First-principles data

We ran HSE06 ΔSCF on an In atom (bonded to 1 H at 1.70 Å, 1 O at 2.13 Å and 2 As at 2.60 to 2.61 Å; 0.8 Å into the InAs from the interface) in a stack of overlayer of Al2O3 on (001)-oriented InAs terminated by indium atoms (remark: atoms' shifts narrowly missed their lab check; one small model of the interface) and found that its In 3d core-level shift with respect to the mean binding energy in the InAs interior is -0.34 eV. We ran r2SCAN on r2SCAN+rVV10 geometries on a free-standing (110) film of 8 cation layers cut from polar orthorhombic (Pca21) ZrO2 (polar axis c, at -3% biaxial strain, bare) (remark: not checked against measurements; it may have no barrier to the lower form; only metastable) and found that its γ_surf (mean of both faces, relative to the equally strained crystal) is 1.79 J/m², its total energy referenced to the zero-strain bulk monoclinic phase (space group P21/c) is 636.3 meV per cation and its unsigned vacuum potential jump ΔV_vac between opposite faces is 0.87 eV. When a rearranged form of amorphous Si3N4 with F and NH, after replacing 0.9 N per nm² by 3 F each (in-plane supercell area: 1.16 nm2) is calculated with r2SCAN+rVV10 (remark: one patch of a glass that a learned potential made), the mean net atomic charge (Bader) of added F with 1 Si neighbors is -0.88 e and the d_F-Si (avg.), added F bound to 1 Si is 1.591 Å. When the Si–O bond-breaking reaction between HF and Si(OH)3-OH with participation of H3O⁺ under aqueous conditions (3 extra explicit H2O, [preassociated etchant] = 1 M, associative mechanism) is calculated with ωB97M-V/SMD//B3LYP-D4 (remark: this method missed its lab check), the electronic complexation energy (reactant complex minus separated reactants) is -42.9 kJ/mol, the electronic energy of the first transition structure (Si–F formation accompanied by 3 H transfers) measured from the reactants at infinite separation is -9.4 kJ/mol, the relative electronic energy of the adduct intermediate (separated reactants set to zero) is -64.3 kJ/mol, the electronic energy of the second transition state (Si–O bond breaking) with respect to the isolated reactants is -52.2 kJ/mol and the electronic energy of the post-reaction complex with respect to the separated reactants is -75.9 kJ/mol. We ran scalar-relativistic MP2 on an isolated pair of neutral V and Zr atoms (lowest electronic state found, head-on collision, by centre-of-mass energy) (remark: not checked against measurements; less sure, as one determinant describes the pair poorly) and found that its minimum interatomic separation R_min in a collision at 300 eV is 0.801 Å. When an ordered monolayer of the thiol C18H38S (R-SH → RS* + H*, R = octadecyl, H* on a surface anion) on pristine anatase TiO2(101) is calculated with BEEF-vdW on rev-vdW-DF2 geometries (remark: this kind of calculation missed its lab check; at one density or more, not every molecule is bonded to the surface; at one density or more, protons moved, so the layer isn't quite the equation's product), the optimal packing density among 2.58, 3.45 and 5.17 (lowest energy per molecule) is 2.58 molecules/nm². When interstitial H near the a-SiO2/a-InGaZnO4 interface (d = 0.9 Å from interface 1 into a-InGaZnO4, bonding: 1 O (q = +1), 2 Ga (q = -1)) is calculated with r²SCAN (remark: one site in one model; a metastable level in HSE06; the glass itself may hold the carrier; the same calculation in HSE06 missed its lab check), the (0/-1) charge transition level above the VBM of amorphous InGaZnO4 is 0.84 eV. When an In atom (bonded to 5 O at 2.03 to 2.19 Å) in amorphous multicomponent oxide with In, Ga and Zn cations in a mole ratio of 10:1:1 (no defects, quench #3) is calculated with HSE06 on r2SCAN geometries (remark: such values missed their lab check, which had only other elements; a learned potential made the glass), the ¹¹⁵In quadrupole coupling C_Q (eQV_zz/h) is 283 MHz. When gaseous GeFCl2 (name: dichlorofluorogermyl radical) is calculated with ωB97M-V without VV10//ωB97X-D3(BJ) (remark: not checked against measurements), the rotationally averaged electronic polarisability in the static limit is 8.90 Å³. We ran r2SCAN+rVV10 on an N atom (bonded to 2 C and Hf, and to 2 Mo of the surface) of intact adsorbed Hf(NMe2)4 on Mo(110), with half a layer of O in threefold hollows (2×1) (coverage 0.89 per nm²) (remark: partly dissociated, with a bond stretched by over 18%; at best metastable, as a reacted form is lower) and found that its shortest N–C bond is 1.48 Å, its longest N–C bond length is 1.49 Å, its bonded N–Hf distance is 2.45 Å, its minimum adsorbate–substrate bond length d(N–Mo) is 2.38 Å, its length of the longest bond from nitrogen to surface molybdenum is 2.47 Å and its z coordinate relative to the highest non-hydrogen atom of the slab without adsorbate is 1.0 Å. When H atom loss from gaseous TaH2F2 to form TaHF2 is calculated with r2SCAN-D4//ωB97X-D3(BJ) (remark: not checked against measurements; a ground state's spin is unsure), the ΔE_diss(0 K) is 2.99 eV. We ran HSE06 ΔSCF on r2SCAN geometries on an O atom (neighbours Zn at 1.92 Å (which has 4 O), Zn at 1.95 Å (4 O), Zn at 1.96 Å (4 O), Zn at 2.10 Å (3 O); 2.55 Å from the defect) at interstitial H (charge -1; as H on metal; nearest metals Zn at 1.7 Å, Zn at 2.0 Å, Zn at 2.2 Å, Zn at 3.0 Å and Ga at 3.2 Å) in amorphous gallium zinc oxide with an atomic Ga:Zn ratio of 1:5 (remark: not checked against measurements; a learned potential made the glass; usually not the lowest form at this charge; without the cell's charged background, about 0.2 eV higher per unit of positive charge) and found that its O 1s core-level shift (CLS) from the mean O binding energy in the pristine film is -0.56 eV.